First-principles data

Task: estimate the DFT (PBEsol) result for the (11-20) surface of RbLiRhF6 [P312] (10.5 Å film).
Answer: largest spin moment on one atom 0.611 μB

Q: What does vdW-DF-cx give for Sr5N2Se2 [C2/m] (remark: doubtful: it includes the strain energy of another functional's geometry)?
A: The formation energy is -1.48 eV per atom.

Q: What does HISS give for InAl2P3 [Cc]?
A: The calculated smallest direct gap is 2.808 eV.

Q: What does DFT (PBEsol) give for the (100) surface of MoPd7 [I4/mmm] (7.8 Å film)?
A: The surface energy is 2.07 J/m².

Task: estimate the r2SCAN+rVV10 result for a substitutional Pb impurity at the Sc site (Pb(Sc)) in thortveitite-type scandium pyrogermanate (12.5% Pb doping).
Answer: net spin moment of the cell 1 μB and largest spin moment on one atom 0.198 μB

Q: What does r2SCAN+SOC give for neutral Xe at an interstitial site (Xe(i)) in Sr2IrCu3Ga4 [P-4m2] (vs. pure elements, 30 atoms/cell) (remark: doubtful: it includes the strain energy of another functional's geometry)?
A: The formation energy is 5.69 eV.

Task: estimate the DFT (PBEsol) result for a (100)-oriented surface of Ag3Cu [P4/nmm] (4.3 Å thin film) (remark: doubtful).
Answer: work function 4.37 eV

Task: estimate the DFT (r2SCAN) result for an atomically thin sheet of Zr2Se3Te.
Answer: electron affinity 5.01 eV

Task: estimate the rev-vdW-DF2 result for Cu substituting for Pd in LuPd2Si2 [I4/mmm] (1 in 10).
Answer: density of states within about 0.4 eV of the Fermi level 0.457 states/eV per atom

Q: What does r2SCAN+rVV10 give for a neutral Ti-on-Hf antisite (Ti(Hf)) in HfTiSe4 [Imma] (simulation box of 24 atoms)?
A: The calculated gap between filled and empty levels is 0.000 eV.

Q: What does RS-DDH give for neutral He at an interstitial site (He(i)) in W3MoSe2Te6 [P3m1] (simulation box of 36 atoms)?
A: The calculated widest gap near the Fermi level is 0.733 eV and the calculated gap between filled and empty levels is 0.733 eV.

Task: estimate the hybrid DFT (HSE06) result for a (10-10)-oriented film of BaCa3Pd (≈14-Å-thick layer with the outermost Ba substituted by Sr, indices in the ordered crystal's lattice basis).
Answer: calculated band gap 0.00 eV